Q: What does transition-state theory on r2SCAN+rVV10 give for the reaction [C4H9S]* + HfCl4 → Cl* + [C4H9S]HfCl3 at a full inhibitor layer of butanethiol (bound by BuSH + OH* → C4H9S* + H2O; 3.3 per nm²), less one molecule per cell, on a-HfO₂ (6.7 OH/nm²) (1.19 nm² cell, gas at 10 Pa) (remark: not checked against measurements; from a constrained structure, not a true saddle; one patch of a glass that a learned potential made; the constraint may raise the top; with estimated vibrations)?
A: The log10(ν / s⁻¹) of the reaction out of the adsorbed state at 250 °C is 13.1 and the decadic logarithm of the rate coefficient in s⁻¹ for reaction out of the adsorbed state at 250 °C is 6.2.

Task: estimate the transition-state theory on r2SCAN+rVV10 result for the reaction O-[C4H12NSi]* + MoOF4 → O-MoOF3* + [C4H12NSi]F at a full inhibitor layer of bis(dimethylamino)dimethylsilane (bound by SiMe2(NMe2)2 + H* → SiC4H12N* + C2H7N; 1.8 per nm²) on amorphous Al2O3 with 7.2 OH per nm² (1.11 nm² cell, gas at 10 Pa) (remark: not checked against measurements; from a constrained structure, not a true saddle; one patch of a glass that a learned potential made; other bonds change too; the slab has a lower form; with estimated vibrations).
Answer: log10(ν / s⁻¹) of the reaction out of the adsorbed state at 400 °C 13.2 and decadic logarithm of the rate coefficient in s⁻¹ for reaction out of the adsorbed state at 400 °C -0.1

Task: estimate the transition-state theory on r2SCAN+rVV10 result for the reaction RuO4 → RuO4* (in which the surface's Si-N bond parts) at a full inhibitor layer of hexafluoroacetylacetone (enol) (bound by Hhfac + NH2* → C5HO2F6* + NH3; 1.7 per nm²) on amorphous Si₃N₄, surface groups: 4.3 NH₂/nm² + 4.3 NH/nm² (1.16 nm² cell, gas at 10 Pa) (remark: not checked against measurements; a structure isn't fully relaxed; from a constrained structure, not a true saddle; its edge-sharing tetrahedra may be unusually reactive; one patch of a glass that a learned potential made; the slab has a lower form; with estimated vibrations).
Answer: log10(ν / s⁻¹) of the reaction out of the adsorbed state at 250 °C 12.3 and decadic logarithm of the rate coefficient in s⁻¹ for reaction out of the adsorbed state at 250 °C -15.8

Task: estimate the transition-state theory on r2SCAN+rVV10 result for the reaction [C5H7N2]* + Ru(tmm)(CO)3 → [C5H7N2]Ru(tmm)(CO)2* + CO (Ru(tmm)(CO)3 = tricarbonyl(trimethylenemethane)ruthenium) at a full inhibitor layer of 1,3-dimethylimidazol-2-ylidene (bound by IMe → C5H7N2* + ½ H2; 3.8 per nm²) on clean (0001) surface of ruthenium (1.57 nm² cell, gas at 10 Pa) (remark: not checked against measurements; from a constrained structure, not a true saddle; with estimated vibrations).
Answer: log10(ν / s⁻¹) of the reaction out of the adsorbed state at 250 °C 12.5 and decadic logarithm of the rate coefficient in s⁻¹ for reaction out of the adsorbed state at 250 °C -30.5

Q: What does transition-state theory on r2SCAN+rVV10 give for the reaction O-[C4H12NSi]* + Hf(MeCp)2Me2 → O-Hf(MeCp)2Me* + [C4H12NSi]Me (Hf(MeCp)2Me2 = dimethylbis(methylcyclopentadienyl)hafnium) at a full inhibitor layer of bis(dimethylamino)dimethylsilane (bound by SiMe2(NMe2)2 + H* → SiC4H12N* + C2H7N; 2.1 per nm²) on amorphous SiO2 with 4.1 OH per nm² (1.45 nm² cell, gas at 10 Pa) (remark: not checked against measurements; a higher saddle may lie on the way; from a constrained structure, not a true saddle; one patch of a glass that a learned potential made; the slab has a lower form; with estimated vibrations)?
A: The log10(ν / s⁻¹) of the reaction out of the adsorbed state at 250 °C is 11.5 and the decadic logarithm of the rate coefficient in s⁻¹ for reaction out of the adsorbed state at 250 °C is -15.3.

Task: estimate the transition-state theory on r2SCAN+rVV10 result for the reaction [C3H8N]* + HfCp(NMe2)3 → NMe2* + [C3H8N]Hf(C5H5)(NMe2)2* (HfCp(NMe2)3 = (cyclopentadienyl)tris(dimethylamido)hafnium) at a full inhibitor layer of trimethylamine (bound by NMe3 → C3H8N* + ½ H2; 3.4 per nm²), less one molecule per cell, on clean (110) surface of tungsten (1.48 nm² cell, gas at 10 Pa) (remark: not checked against measurements; with estimated vibrations).
Answer: log10(ν / s⁻¹) of the reaction out of the adsorbed state at 250 °C 8.2 and decadic logarithm of the rate coefficient in s⁻¹ for reaction out of the adsorbed state at 250 °C -18.3

Task: estimate the transition-state theory on r2SCAN+rVV10 result for the reaction Ru(tmm)(CO)3 → Ru(CO)3* + tmm* (Ru(tmm)(CO)3 = tricarbonyl(trimethylenemethane)ruthenium) at a full inhibitor layer of 1-hexyne (bound by BuCCH → C6H9* + ½ H2; 6.1 per nm²) on clean (111) surface of copper (1.48 nm² cell, gas at 10 Pa) (remark: not checked against measurements; from a constrained structure, not a true saddle; the inhibitors move aside, over an unknown barrier; with estimated vibrations).
Answer: log10(ν / s⁻¹) of the reaction out of the adsorbed state at 250 °C 13.3 and decadic logarithm of the rate coefficient in s⁻¹ for reaction out of the adsorbed state at 250 °C -26.1

Q: What does transition-state theory on r2SCAN+rVV10 give for the reaction [C6H6N]* + Ru(PhEt)(Et-chd) → [C6H6N]Ru(PhEt)* + Et-chd (Ru(PhEt)(Et-chd) = (1-ethyl-1,4-cyclohexadiene)(ethylbenzene)ruthenium) at a full inhibitor layer of aniline (bound by aniline → C6H6N* + ½ H2; 4.5 per nm²) on bare (100) face of TiN (1.78 nm² cell, gas at 10 Pa) (remark: not checked against measurements; from a constrained structure, not a true saddle; its electronic state is in doubt; with estimated vibrations)?
A: The log10(ν / s⁻¹) of the reaction out of the adsorbed state at 250 °C is 13.9 and the decadic logarithm of the rate coefficient in s⁻¹ for reaction out of the adsorbed state at 250 °C is -46.1.

Q: What does transition-state theory on r2SCAN+rVV10 give for the reaction [CH3S]* + MoO2Cl2 → Cl* + [CH3S]MoO2Cl at a full inhibitor layer of methanethiol (bound by MeSH → CH3S* + ½ H2; 7.8 per nm²) on clean (110) surface of molybdenum (1.54 nm² cell, gas at 10 Pa) (remark: not checked against measurements; an unconfirmed saddle; the adsorbed precursor is ionized, so this holds only at about one per cell; with estimated vibrations)?
A: The log10(ν / s⁻¹) of the reaction out of the adsorbed state at 400 °C is 11.5 and the decadic logarithm of the rate coefficient in s⁻¹ for reaction out of the adsorbed state at 400 °C is -3.2.

Q: What does transition-state theory on r2SCAN+rVV10 give for the reaction aniline → NHPh* + H* (by N-H scission) on amorphous WO₃ with 4.1 OH/nm² (model of the native oxide on W) (1.46 nm² cell, gas at 10 Pa) (remark: this method missed its lab check on sticking probabilities; one patch of a glass that a learned potential made; with estimated vibrations)?
A: The log10(ν / s⁻¹) of the reaction out of the adsorbed state at 250 °C is 12.9 and the decadic logarithm of the rate coefficient in s⁻¹ for reaction out of the adsorbed state at 250 °C is -3.5.